{"formula": "(100) Ru₄Ir₄Co surface", "sg": "I4/mmm, tetragonal", "case": "8.0 Å thin film", "xc": "DFT-r2SCAN", "magnetization M [μB/atom]": 0.3}
{"formula": "RuAgCu₂", "case": "(11-20) film, film thickness ~8 Å", "xc": "DFT-PBEsol", "magnetization M [μB/atom]": 0.0}
{"formula": "infinite-layer CaFeO₂", "sg": "P4/mmm, tetragonal", "xc": "DFT-PBEsol", "magnetization M [μB/atom]": 1.0}
{"formula": "(100) Co₂Pt₂Ni₃ surface", "sg": "C2/m, monoclinic", "case": "4.0 Å thin film", "xc": "DFT-HSE06", "remark": "doubtful: the cells may be in different spin or electronic states, so their differences needn't come from the stated change", "magnetization M [μB/atom]": 1.1}
{"formula": "(010) SrVO₃ surface", "sg": "P2₁/m, monoclinic", "case": "5.9 Å thin film", "xc": "DFT-PBEsol", "magnetization M [μB/atom]": 0.2}
{"formula": "GdPtSi", "sg": "I4₁md, tetragonal", "xc": "PBEsol+SOC", "magnetization M [μB/atom]": 2.4}
{"formula": "Fe₅Pt₄Ni", "sg": "Pmmm, orthorhombic", "xc": "DFT-PBEsol", "magnetization M [μB/atom]": 1.6}
{"formula": "Sr2YCu3O6", "case": "(101) film, about 11 Å thick (on the ordered crystal's own axes), with Au for the outermost Cu", "xc": "DFT-HSE06", "magnetization M [μB/atom]": 0.1}
{"formula": "(100) Cs₂MnF₂Cl₄ surface", "sg": "I4/mmm, tetragonal", "case": "6.9 Å thin film", "xc": "DFT-r2SCAN", "magnetization M [μB/atom]": 0.3}
{"formula": "Fe₃As", "sg": "P6₃/mmc, hexagonal", "xc": "PBEsol+SOC", "magnetization M [μB/atom]": 1.5}
{"formula": "CoNi₃Cu₂", "sg": "P4mm, tetragonal", "xc": "GAM", "magnetization M [μB/atom]": 0.6}
{"formula": "Ru3Co2", "sg": "P-3m1", "case": "(10-10) surface, 9.1 Å film", "xc": "DFT-PBEsol", "magnetization M [μB/atom]": 0.6}
{"formula": "Co₃Pt₄Ni₂", "case": "(100) film, thickness ≈ 8 Å, indices referred to the ordered cell", "xc": "DFT-HSE06", "magnetization M [μB/atom]": 1.1}
{"formula": "HfFe4Ge2", "sg": "P42/mnm", "xc": "DFT-HSE06", "magnetization M [μB/atom]": 1.6}
{"formula": "RuInO4", "sg": "P2/c", "case": "(001) surface, 7.8 Å film", "xc": "DFT-r2SCAN", "remark": "not the ground state", "magnetization M [μB/atom]": 0.3}
{"formula": "FePd2Au", "sg": "P4/mmm", "case": "(110) surface, 5.9 Å film", "xc": "DFT-PBEsol", "magnetization M [μB/atom]": 1.0}